Computed values

formula  functional  remark  theoretical energy gap including band tails [eV]
non-crystalline 65SiO₂–35SrO (mol%)  HSE  a learned potential made the glass  5.370
non-crystalline 71.3SiO₂–17Al₂O₃–11.7TiO₂ (mol%)  HSE  a learned potential made the glass  4.807
non-crystalline 66.7SiO₂–20La₂O₃–13.3Ta₂O₅ (mol%)  HSE  a learned potential made the glass  5.312
non-crystalline 29Y₂O₃–55.5SiO₂–15.5MgO (mol%)  HSE  a learned potential made the glass  5.453
non-crystalline Si₀.₉Y₀.₁O₁.₇₂₅N₀.₁₅  HSE  a learned potential made the glass  5.010
amorphous Al63Si37 oxynitride with 21% N  HSE  a learned potential made the glass  4.500
non-crystalline Al₀.₆₅Si₀.₃₅O₁.₃₉₁N₀.₁₉  HSE  a learned potential made the glass  4.624
non-crystalline 88SiO₂–6MgO–6SrO (mol%)  HSE  a learned potential made the glass  5.631
non-crystalline Si₀.₉₅Ti₀.₀₅O₁.₃₈₁N₀.₄₁₃  r²SCAN  a learned potential made the glass  2.284
amorphous Sr44Si37Al19 oxide  HSE  a learned potential made the glass  5.300
non-crystalline Si₀.₇₇Sr₀.₁₄Mg₀.₀₉O₁.₄₂₃N₀.₂₃₂  HSE  a learned potential made the glass  4.763
amorphous Si70Sc20Ti10 oxide  r²SCAN  a learned potential made the glass  3.272
non-crystalline 26.1Al₂O₃–42.3MgO–14.8Ta₂O₅–16.9SiO₂ (mol%)  HSE  a learned potential made the glass  5.205
amorphous Si59Ta28Al13 oxynitride with 24% N  HSE  a learned potential made the glass  3.578
amorphous Si85Mg10Y5 oxynitride with 30% N  HSE  a learned potential made the glass  4.690
non-crystalline Si₀.₈₅Mg₀.₁₅O₁.₃₆₈N₀.₃₂₁  HSE  a learned potential made the glass  4.798
non-crystalline 74.2SiO₂–18.2Y₂O₃–7.5Sc₂O₃ (mol%)  HSE  a learned potential made the glass  5.762
non-crystalline 42Al₂O₃–36.6Y₂O₃–21.4SiO₂ (mol%)  HSE  a learned potential made the glass  5.437
non-crystalline 76SiO₂–17Al₂O₃–7TiO₂ (mol%)  HSE  a learned potential made the glass  4.820
non-crystalline 51.3SiO₂–41.7MgO–7Ta₂O₅ (mol%)  HSE  a learned potential made the glass  5.019
non-crystalline Si₀.₇Ta₀.₃O₁.₅₉N₀.₃₇₃  HSE  a learned potential made the glass  3.960
non-crystalline Si₀.₈₂Ta₀.₁₈O₁.₇₆₃N₀.₂₁₈  HSE  a learned potential made the glass  3.880
non-crystalline 78SiO₂–22Y₂O₃ (mol%)  HSE  a learned potential made the glass  5.918
non-crystalline 57.3SiO₂–34.6MgO–8.1Al₂O₃ (mol%)  HSE  a learned potential made the glass  5.499